amorphous InGaZnO4, reaction In-O + NH3 → In-NH2 + H-O of one molecule with one In-O bond, at one 2.14 Å bond picked as typical, with the attacked In bonded to 6 O, and the leaving O to 1 Ga and 2 In at angles of 120° and 131° to the bond, in the product; r2SCAN+rVV10 (remark: a learned potential made the glass; other bonds change too); internuclear distance r between the attacked indium and the leaving oxygen 3.11 Å; r(In_attacked–N_molecule) 2.17 Å; distance between the N of the molecule and the transferred H 2.47 Å; O(leaving)–H(transferred) distance 0.98 Å